First-principles data

We ran HSE06 hybrid DFT on Cs8O12Pb7Sn in P1, #1 and found that its calculated lowest direct bandgap is 2.96 eV, its calculated E_g^SOC is 2.91 eV, its density is 4.84 g/cc and its energy relative to competing phases is 43 meV/atom.
When Ag2MgPbSe4 in I-4, #82 is calculated with HSEsol, the calculated lowest direct bandgap is 0.53 eV and the density is 5.80 g/cc.
We ran PBE0 on CaMgO8W2 in P2_1/c, #14 and found that its calculated lowest direct bandgap is 7.31 eV, its density is 5.05 g/cc and its energy relative to competing phases is 56 meV/atom.
We ran HSE06 hybrid DFT on Cs4Li3TaAs4 in I-42m and found that its calculated lowest direct bandgap is 2.25 eV.
We ran HSE06 hybrid DFT on BiCl4Fe in C2/m, #12 and found that its calculated lowest direct bandgap is 2.49 eV.
We ran HSE06 hybrid DFT on Sn2Nb2O7 in Pbcn and found that its calculated lowest direct bandgap is 2.87 eV and its density is 5.26 g/cc.
When MgIn2Te4 in Pmn21 is calculated with HSE06 hybrid DFT, the calculated lowest direct bandgap is 1.64 eV.
We ran HSE06 hybrid DFT on BCaO6SiY in Cm, #8 and found that its calculated lowest direct bandgap is 6.42 eV.
We ran HSE06 hybrid DFT on Be2O4Ti in R-3, #148 and found that its calculated lowest direct bandgap is 5.59 eV.
We ran HSE06+D3 on Sr2(CO3)(OH)2 in Cmcm, #63 and found that its calculated lowest direct bandgap is 5.82 eV, its calculated E_g^SOC is 5.13 eV, its density is 3.43 g/cc and its energy relative to competing phases is 64 meV/atom.
We ran HSE06 hybrid DFT on O6Pb5 in R3c, #161 and found that its calculated lowest direct bandgap is 2.68 eV.
When ordered KGa0.5Al0.5O2 in C2, #5 is calculated with HSE06 hybrid DFT, the calculated lowest direct bandgap is 4.95 eV.
We ran r2SCAN+rVV10 on AsCdClMg in I2_12_12_1, #24 and found that its calculated lowest direct bandgap is 1.64 eV.
We ran HSE06 hybrid DFT on scheelite-type lanthanum arsenate and found that its calculated lowest direct bandgap is 6.26 eV.
We ran HSE06 hybrid DFT on Cd2S3Zn in Cmc2_1, #36 and found that its calculated lowest direct bandgap is 2.54 eV and its calculated E_g^SOC is 2.52 eV.
We ran HSE06 hybrid DFT on Co3S5Tl in P2_1/m, #11 and found that its calculated lowest direct bandgap is 1.39 eV and its calculated E_g^SOC is 0.87 eV.
When F5KO4W2 in I-42m, #121 is calculated with HSE06+D3, the calculated lowest direct bandgap is 5.22 eV, the calculated E_g^SOC is 5.14 eV, the density is 5.15 g/cc and the energy relative to competing phases is 43 meV/atom.
When RbNdMo2O8 in Pbcn is calculated with HSE06 hybrid DFT (remark: 4f levels left out), the calculated lowest direct bandgap is 5.13 eV.
When AuIn5Se8 in P-42m, #111 is calculated with HSE06 hybrid DFT, the calculated lowest direct bandgap is 0.97 eV and the calculated E_g^SOC is 0.89 eV.
We ran HSE06 hybrid DFT on YBiAl2O6 in P21/m and found that its calculated lowest direct bandgap is 4.75 eV and its calculated E_g^SOC is 3.83 eV.
We ran r2SCANh on pyrochlore Lu2O7V2 in Fd-3m, #227 and found that its calculated lowest direct bandgap is 1.56 eV, its density is 7.77 g/cc and its energy relative to competing phases is 39 meV/atom.
We ran HSE06 hybrid DFT on LiMo6Se8Y in P1, #1 and found that its calculated lowest direct bandgap is 1.68 eV and its calculated E_g^SOC is 1.52 eV.
When magnesium orthogermanate in Fd-3m, #227 is calculated with HSE06 hybrid DFT, the calculated lowest direct bandgap is 5.22 eV. When Mg2GeO4 (spinel, Fd-3m) is measured, the optical gap is 5.1 eV (film, spectroscopic ellipsometry).
When Br3F5Pt2 in P2_1, #4 is calculated with HSE06 hybrid DFT, the calculated lowest direct bandgap is 2.60 eV and the calculated E_g^SOC is 2.38 eV.